{"compound": "H₂O₂/F⁻ oxidation of the Si-Si bond in the silicon cluster model SiH(OH)₂-SiH₃, in water", "system": "3 further explicit waters, etchant at 1 mol/L, its parts already together, multistep oxidation", "method": "ωB97M-V/C-PCM//B3LYP-D4", "remark": "this method missed its lab check; the change with temperature is unreliable", "log10 of the Eyring rate per bond in s⁻¹ (80 °C, 1 mol/L of preassociated etchant)": 2.8}